With r2SCAN ΔSCF, we obtain for an O atom (of a hydroxyl; neighbours In at 2.18 Å (which has 6 O), In at 2.29 Å (6 O), In at 2.56 Å (6 O); H at 0.975 Å; 0.97 Å from the defect) at interstitial H (charge +1; as a hydroxyl; nearest metals Zn at 2.5 Å, In at 2.6 Å, In at 2.7 Å, In at 2.9 Å and In at 3.1 Å) in amorphous In-Zn mixed oxide with a molar In-to-Zn ratio of 5:1 (remark: a learned potential made the glass; without the cell's charged background, about 0.2 eV higher per unit of positive charge) an O 1s chemical shift in binding energy, referenced to the average of all O sites in the defect-free film of 1.13 eV.
Calculations on a neutral Al atom on Si's site in bare Si(001)-(2×1) surface, biaxial strain +1.5% (surface supercell of 2.44 nm²) with r2SCAN+rVV10 (remark: a bare dimer is flat rather than buckled in some state; on this stretched face a flat dimer may be lower) yield a ⟨d(Al–host)⟩, layer 9 of 2.43 Å.
With HSE06 hybrid DFT, we obtain for substitutional Ru on the Cd site in zinc-blende cadmium telluride (chemical potentials referenced to the elemental phases) (remark: a hybrid suits this metal reservoir poorly; not checked against measurements) an energy of defect formation with the Fermi level at the gap centre of 2.57 eV, a ground-state defect charge for EF − EV = Eg/2 of 0.00 e, an E_f(q = +2, EF = E_VBM) of 1.94 eV, an E_f(q = +1, EF = E_VBM) of 2.09 eV, an E_f(q = 0, EF = E_VBM) of 2.57 eV and an E_f(q = -1, EF = E_VBM) of 3.56 eV.
With harmonic transition-state theory on optB88-vdW//rev-vdW-DF2, we obtain for the formation of Ir(1,5-COD)* and cyclo[CCHCHCHCH]* from Ir(cyclo[CCHCHCHCH])(1,5-COD)* on Ir(100) (cod: 1,5-cyclooctadiene) (remark: the same calculation in rev-vdW-DF2 missed its lab check on barriers; an adsorbate's ring lies on the surface, and has nearly left its metal; only an estimate, as no saddle converged) a log10 k_fwd (s⁻¹) at 200 °C of 9.7, a log10 k_fwd (s⁻¹) at 300 °C of 10.2 and a log10 k_fwd (s⁻¹) at 400 °C of 10.6.